According to B3LYP-D4/C-PCM with 12 explicit outer waters, aqueous [MoOCl(OH)2(H2O)2] (octahedral, doublet) has an average molybdenum–chlorine bond length of 2.467 Å, an average Mo–O(oxo) bond length of 1.687 Å, an average Mo–O(hydroxide) bond length of 1.948 Å, an average molybdenum–water bond length of 2.239 Å, a number of solute–outer water hydrogen bonds with the solute as donor of 5 and a number of hydrogen bonds accepted from outer-sphere water molecules of 5.